Simulation summary

[MGGAC] SrHOCl (P63mc), Te substituting for Cl, 1 in 8: net spin moment of the cell = 1.004 μB, largest spin moment on one atom = 0.458 μB
[TASK] L12 CrNi3, neutral O interstitial (O_i), cell size N_atoms = 32: density of states within about 0.4 eV of the Fermi level = 1.132 states/eV per atom, spin polarisation near the Fermi level = 66.93 %, net spin moment of the cell = 22.93 μB, largest spin moment on one atom = 3.225 μB
[AM05] CsCl-type VRu, Hf substituting for vanadium (Hf_V), 1 out of 16: density of states within about 0.4 eV of the Fermi level = 1.538 states/eV per atom
[DFT-PBEsol] Zr6FeSi2 (P31m), In substituting for Si (InSi), 1 out of 6: substitution energy = 1.53 eV
[DFT-r2SCAN] ordered RuCl2.5I0.5 (Amm2), Mn substituting for Ru (MnRu), 1 out of 8 (remark: doubtful): net spin moment of the cell = 1.564 μB
[DFT-HSE06] Mg2Ni3In (P63/mmc): density of states within about 0.4 eV of the Fermi level = 0.415 states/eV per atom
[r2SCAN+D3(BJ)] (0 1 0)-oriented Ba2SrReO6 surface (C2/m), d_slab = 11.9 Å: density of states within about 0.2 eV of the Fermi level = 0.577 states/eV per atom
[optB88-vdW] RuCu4Al5 (Cm), neutral Cu vacancy (next to 6 Al, 3 Cu and 1 Ru), 30-atom cell: density of states within about 0.4 eV of the Fermi level = 0.355 states/eV per atom
[HISS] V3Ru (Fm-3m), (110) surface, 8.4 Å film: density of states within about 0.2 eV of the Fermi level = 0.624 states/eV per atom
[AM05] Ca4PdO6 (R-3c), Mg substituting for Ca (MgCa) (6-fold site), 1 out of 16 (remark: doubtful: it includes the strain energy of another functional's geometry): substitution energy = 0.60 eV
[DFT-HSE06] Hf3Zr3ZnBi2 (P31m), neutral Zn-on-Zr antisite, 27-atom cell, from the pure elements (remark: doubtful: it includes the strain energy of another functional's geometry): defect formation energy = 2.00 eV
[DFT-PBEsol] kawazulite (Bi2Te2Se), Sc substituting for Bi (ScBi), 1 out of 14 (remark: doubtful: it includes the strain energy of another functional's geometry): substitution energy = -2.50 eV
[DFT-PBEsol] ordered Sn0.5Ge0.5 (Cm): density of states within about 0.4 eV of the Fermi level = 0.121 states/eV per atom
[DFT-r2SCAN] (10-10)-oriented Ti3Nb3GeSi2 surface (P-62m), d_slab = 11.8 Å: work function = 4.15 eV
[DFT-r2SCAN] Mg2Zn2S3Se (Pm), P substituting for S (PS) (site 1 of 3), 1 out of 12: net spin moment of the cell = 1 μB, largest spin moment on one atom = 0.373 μB
[revTPSS] Ge2O3, Se substituting for O (SeO) in a sheet, 1 out of 18 (remark: doubtful): electron affinity = 2.50 eV